rev-vdW-DF2 run on Te-for-Mo substitution in a freestanding 2H-phase MoTe2 monolayer (remark: such values missed their lab check) finished: (0/-1) CTL above the VBM = 0.65 eV, (0/-1) CTL below the CBM = 0.45 eV, (0/-1) transition level referenced to vacuum = -4.43 eV, (-1/-2) CTL above the VBM = 1.46 eV, (-1/-2) CTL below the CBM = -0.35 eV, (-1/-2) transition level referenced to vacuum = -3.62 eV
hybrid DFT (HSE06) run on germanium (Ge), interstitial tungsten (remark: an unsure finite-size correction; a lower state may be missing; spin-orbit coupling matters here, and is left out; less sure for a partly filled d or f shell; this method missed its lab check) finished: (+1/0) CTL above the VBM = 0.46 eV, (+1/0) CTL below the CBM = 0.30 eV
hybrid DFT (HSE06) run on diamond cubic Si (Fd-3m), interstitial Au, net spin 1 μB at charge 0 and 0 μB at charge -1, in a metastable form at charge -1 (remark: one charge is never the lowest (negative U)) finished: (0/-1) CTL above the VBM = 1.14 eV, (0/-1) CTL below the CBM = 0.00 eV
hybrid DFT (HSE06) run on aluminium nitride (AlN), yttrium incorporated on the aluminum sublattice complexed with interstitial hydrogen, most stable geometry for each charge state (remark: not checked against measurements) finished: (+1/-1) CTL above the VBM = 3.39 eV, dε(+1/-1)/dP, referenced to the VBM = 7 meV/GPa, pressure dependence of the (+1/-1) level depth below EC, d(EC − ET)/dP = 37 meV/GPa
r2SCAN+rVV10+SOC run on Si_ad on free-standing ML 2H-WS2 (remark: such values missed their lab check) finished: (0/-1) CTL above the VBM = 2.11 eV, (0/-1) CTL below the CBM = -0.40 eV, (0/-1) transition level referenced to vacuum = -3.62 eV
DFT (r2SCAN) run on monoclinic hafnium dioxide (P21/c), aluminum incorporated on the hafnium sublattice, spin magnetic moments of 1 and 0 μB in charge states 0 and -1, respectively (remark: the same atoms are lower as another defect; this method missed its lab check) finished: (0/-1) CTL above the VBM = 0.20 eV, (0/-1) CTL below the CBM = 4.39 eV
hybrid DFT (HSE06) run on 2H-molybdenum(IV) sulfide, chromium incorporated on the molybdenum sublattice (remark: less sure for a partly filled d or f shell; this method missed its lab check) finished: (0/-1) CTL above the VBM = 0.85 eV, (0/-1) CTL below the CBM = 0.59 eV
hybrid DFT (HSE06) run on AlSb (F-43m), Sn on Sb's site (remark: spin-orbit coupling matters here, and is left out; may be too deep; a lower state may be missing; not checked against measurements) finished: (0/-1) CTL above the VBM = 0.22 eV, (0/-1) CTL below the CBM = 1.54 eV
dielectric-dependent range-separated hybrid r2SCAN run on Sc_ad on free-standing ML 2H-WSe2 (remark: the same atoms are lower as another defect; such values missed their lab check) finished: (+1/0) CTL above the VBM = 1.52 eV, (+1/0) CTL below the CBM = 1.05 eV, (+1/0) transition level referenced to vacuum = -4.24 eV, (0/-1) CTL above the VBM = 2.69 eV, (0/-1) CTL below the CBM = -0.11 eV, (0/-1) transition level referenced to vacuum = -3.08 eV
r2SCAN with HSE06 band edges + a hydrogenic model with r2SCAN's band mass run on β-MoSi2 (P6222), interstitial Co (remark: an unsure finite-size correction; a lower state may be missing; less sure for a partly filled d or f shell; this method missed its lab check) finished: (0/-1) CTL above the VBM = 0.00 eV, (0/-1) CTL below the CBM = 0.54 eV
G0W0@r2SCAN + r2SCAN relaxation energies run on zinc-blende CdS (F-43m), As on Cd's site (remark: a charge may not be stable; an unsure finite-size correction; not converged with the cell's size; not checked against measurements) finished: (+3/+2) CTL above the VBM = 0.47 eV
DD-RSH-CAM run on HfZrO4 (P21), B on Hf's site, an ordered alloy (remark: a charge may not be stable; the carriers may be the host's own; this method missed its lab check) finished: (+3/+2) CTL above the VBM = 1.54 eV, (+3/+2) CTL below the CBM = 5.20 eV
DFT (r2SCAN) run on N_O defect in a-In-Zn-O (In/Zn = 5/1), O site, original bond lengths 1.93 Å (Zn), 2.10 Å (In), 2.14 Å (In) (remark: a learned potential made the glass; not checked against measurements, and a related check on crystals missed; one site in one model; in a larger cell the conduction band may take its electrons) finished: (+1/-1) CTL above the VBM = 1.12 eV
r2SCAN with HSE06 band edges run on rutile titania, bismuth incorporated on the titanium sublattice (remark: spin-orbit coupling matters here, and is left out; the host's gap is unsure; this method missed its lab check) finished: (+1/-1) CTL above the VBM = 1.81 eV, (+1/-1) CTL below the CBM = 1.57 eV
DFT (r2SCAN) run on 4H-carborundum, gallium incorporated on the silicon sublattice, most stable geometry for each charge state (remark: not checked against measurements) finished: (0/-1) CTL above the VBM = 0.21 eV, dε(0/-1)/dP, referenced to the VBM = 1 meV/GPa, pressure dependence of the (0/-1) level depth below EC, d(EC − ET)/dP = 1 meV/GPa [measured: SiC (4H, P63mc): defect level above the valence band 267 meV (single crystal, for Ga, acceptor, cubic and hexagonal sites alike, photoluminescence)]
r2SCAN+rVV10 run on adsorbed Ti atom on suspended single-layer penta-PdS2 (remark: such values missed their lab check) finished: (+1/0) CTL above the VBM = -0.91 eV, (+1/0) CTL below the CBM = 2.34 eV, (+1/0) transition level referenced to vacuum = -6.66 eV, (0/-1) CTL above the VBM = 1.24 eV, (0/-1) CTL below the CBM = 0.20 eV, (0/-1) transition level referenced to vacuum = -4.52 eV